Formula  Symmetry  Case  Functional  Remark  Result
rhombohedral KLaIn<sub>2</sub>Cl<sub>6</sub>  #146  S<sub>Cl</sub> center (site 2 of 2), 1 of 18 replaced  PBEsol  -  ΔE<sub>sub</sub> 1.98 eV
orthorhombic InGa<sub>4</sub>PAs<sub>4</sub>  #44  -  PBEsol  without LO-TO splitting  highest phonon wavenumber at q = 0 (without LO–TO splitting) 341 cm⁻¹
trigonal Ca<sub>2</sub>TeCl<sub>2</sub>  #164  Br<sub>Te</sub> center, 1 of 6 replaced  r2SCAN+D3(BJ)  doubtful  total spin moment per cell 1 μ_B
AlGeO3  P-31m  -  MACE-MPA-0 (machine-learned potential)  -  polycrystalline shear modulus in the Voigt-Reuss-Hill approximation 69.74 GPa; Hill-averaged Young's modulus 179.8 GPa; elastic stiffness constant C<sub>11</sub> 280.2 GPa; elastic stiffness constant C<sub>12</sub> 93.20 GPa; elastic stiffness constant C<sub>13</sub> 69.68 GPa; elastic stiffness constant C<sub>33</sub> 254.8 GPa
monoclinic Cs<sub>2</sub>In<sub>2</sub>As<sub>2</sub>O (010) surface  #12  10.8 Å thick  MS-PBEl  -  E<sub>vac</sub> − E<sub>VBM</sub> 3.71 eV
Ag4Cu3  R3m  neutral Cu interstitial, 28-atom cell, Ag-rich  r2SCAN+D3(BJ)  doubtful: it includes the strain energy of another functional's geometry  E<sub>form</sub> 1.30 eV
trigonal BaAl<sub>2</sub>Ti<sub>2</sub>O<sub>8</sub>  #147  Si<sub>Al</sub> center, 1 of 4 replaced  PBEsol+DMFT  -  maximum long-time d-shell magnetic moment in the paramagnetic phase 0.965 μ_B; largest unscreened (instantaneous) d-shell local moment 1.370 μ_B
monoclinic CaMgAuIn  #12  -  HSE12s+SOC  -  mean density of states in a window of roughly ±0.2 eV centred on E<sub>F</sub> 0.363 states/eV per atom
Cd4ZnSe2Te3  R3m  (11-20) surface, 8.8 Å film  HSE06  -  E<sub>vac</sub> − E<sub>VBM</sub> 5.98 eV
tetragonal V<sub>2</sub>CoPd (110) surface  #123  3.7 Å thick  HSE06  doubtful: it includes the strain energy of another functional's geometry  specific surface energy 2.48 J/m2
pyrite-type PdN<sub>2</sub>  -  Sb<sub>Pd</sub> center, 1 of 8 replaced  PBEsol  -  theoretical energy gap between occupied and unoccupied states 0.000 eV
tetragonal CuGa<sub>2</sub>PSe<sub>2</sub>  #119  -  r²SCAN  -  polycrystalline shear modulus in the Voigt-Reuss-Hill approximation 38.29 GPa; Hill-averaged Young's modulus 98.28 GPa; elastic stiffness constant C<sub>11</sub> 136.6 GPa; elastic stiffness constant C<sub>12</sub> 32.13 GPa; elastic stiffness constant C<sub>13</sub> 58.34 GPa; elastic stiffness constant C<sub>33</sub> 109.2 GPa